HSE06 gives the Lu$_{\mathrm{Pd}}$ defect in pyrite-type palladium dinitride (1 in 8) a calculated electronic gap between occupied and empty levels of 0.000 eV. vdW-DF2 predicts that a sheet of In$_2$Ga$_2$S$_3$Te$_3$ (remark: doubtful) has an electron affinity of 4.79 eV. PBEsol gives a (100) film of TaCo$_2$Ni (about 9 Å thick, with Ru for the outermost Co) an average nearest-neighbor distance of 2.504 angstrom, a height difference Δz between the highest and lowest atoms of 7.385 angstrom and a minimum distance d$_{min}$ from a substitution site to any atom in the rest of the slab of 2.524 angstrom. MS-B86bl predicts that a neutral Bi interstitial in InBi2Te4 (R-3m) (28-atom cell) has a DOS near E$_F$ (about ±0.4 eV) of 0.262 states/eV per atom. PBEsol gives a vanadium-on-niobium substitution in Nb$_3$Ga$_2$C (P4$_1$32, no. 213) (1 in 12) a substitution energy E$_{sub}$ of 0.29 eV. PBEsol predicts that the As$_{\mathrm{O}}$ defect (4-fold site) in Ba$_2$LaTaO$_6$ (C2/m, no. 12) (1 in 24) has a calculated largest gap near E$_F$ of 1.068 eV and a calculated electronic gap between occupied and empty levels of 0.593 eV. PBEsol gives the (010) facet of MoInO$_4$ (Cmmm, no. 65) (6.8 Å film) (remark: doubtful: the cell isn't fully relaxed) a surface formation energy of 0.52 J/m². LDA predicts that a sheet of zirconium silicon telluride (P4/nmm, no. 129) (1 layer) (remark: doubtful) has a work function φ of 4.95 eV.